DFT results

Task: estimate the DFT (r2SCAN) result for a (100) surface slab of In₈Se (≈11 Å thick, In → Fe substitution at the outermost In sites) (remark: doubtful).
Answer: WF 4.29 eV